First-principles data

According to r2SCAN meta-GGA, Pt3Sc2 (Fdd2) has an average interband ε₂ between 800 and 2500 nm of 36.
At the r2SCAN meta-GGA level, NiLa2Ge2 (C2/m) shows an average interband ε₂ between 800 and 2500 nm of 26.
According to r2SCAN meta-GGA, WNb2Si6 (C222) has an average interband ε₂ between 800 and 2500 nm of 17.
At the r2SCAN meta-GGA level, Zn2AuPd8 (C2/m) shows an average interband ε₂ between 800 and 2500 nm of 52.
According to r2SCAN meta-GGA, PtNi3 (P4/mmm) has an average interband ε₂ between 800 and 2500 nm of 39.
At the r2SCAN meta-GGA level, Zn4MgLa2Si3 (P-4m2) shows an average interband ε₂ between 800 and 2500 nm of 36.
According to r2SCAN meta-GGA, Ga3Zn2La3 (Cmcm) has an average interband ε₂ between 800 and 2500 nm of 38.
At the r2SCAN meta-GGA level, Ni3Si2 (Fdd2) shows an average interband ε₂ between 800 and 2500 nm of 37.
According to r2SCAN meta-GGA, Al2BaGe2 (I4/mmm) has an average interband ε₂ between 800 and 2500 nm of 6.1.
At the r2SCAN meta-GGA level, DyNi2B2C (I4/mmm) shows an average interband ε₂ between 800 and 2500 nm of 20.
At the r2SCAN meta-GGA level, In2MnSc6 (P-62m) shows an average interband ε₂ between 800 and 2500 nm of 26.
At the r2SCAN meta-GGA level, Al3RhSc2 (R-3m) shows an average interband ε₂ between 800 and 2500 nm of 38.
According to r2SCAN meta-GGA, Zn4Pd3Rh (Pmmm) has an average interband ε₂ between 800 and 2500 nm of 22.
According to r2SCAN meta-GGA, Rh2SrP4 (I4/mmm) has an average interband ε₂ between 800 and 2500 nm of 18.
At the r2SCAN meta-GGA level, Pt2Ni (Cmcm) shows an average interband ε₂ between 800 and 2500 nm of 74.
According to r2SCAN meta-GGA, SnCa2Ge (Amm2) has an average interband ε₂ between 800 and 2500 nm of 5.2.
According to r2SCAN meta-GGA, Sc5RuIn4 (P4/mmm) has an average interband ε₂ between 800 and 2500 nm of 27.
According to r2SCAN meta-GGA, In2Ir12Si7 (P-6) has an average interband ε₂ between 800 and 2500 nm of 41.
At the r2SCAN meta-GGA level, SrZn2Al3 (P6/mmm) shows an average interband ε₂ between 800 and 2500 nm of 38.
At the r2SCAN+rVV10 level, Bi4SrBa (Pm) shows an average interband ε₂ between 800 and 2500 nm of 22.
According to r2SCAN meta-GGA, Sn2ZnTb (P4/nmm) has an average interband ε₂ between 800 and 2500 nm of 28.
According to r2SCAN meta-GGA, Sn3Nb10Ge3 (Fmm2) has an average interband ε₂ between 800 and 2500 nm of 42.
At the r2SCAN meta-GGA level, Sn2RhCa (Cmcm) shows an average interband ε₂ between 800 and 2500 nm of 26.
According to r2SCAN meta-GGA, Ni2BaAsP (I4mm) has an average interband ε₂ between 800 and 2500 nm of 15.
According to r2SCAN meta-GGA, IrNiMnNb (Pmmm) has an average interband ε₂ between 800 and 2500 nm of 31.
According to r2SCAN meta-GGA, Zr3P (Pnma) has an average interband ε₂ between 800 and 2500 nm of 37.
At the r2SCAN meta-GGA level, Zr3InN (Cmcm) shows an average interband ε₂ between 800 and 2500 nm of 23.
At the r2SCAN meta-GGA level, Ag3Mg2Sc (P4/mmm) shows an average interband ε₂ between 800 and 2500 nm of 29.
At the r2SCAN meta-GGA level, Rh2SmB2C (I4/mmm) shows an average interband ε₂ between 800 and 2500 nm of 23.
According to r2SCAN meta-GGA, La2H5 (I41/amd) has an average interband ε₂ between 800 and 2500 nm of 4.6.
According to r2SCAN meta-GGA, Ga8Eu3 (Immm) has an average interband ε₂ between 800 and 2500 nm of 30.
At the r2SCAN meta-GGA level, Ga3RhY2 (P63/mmc) shows an average interband ε₂ between 800 and 2500 nm of 31.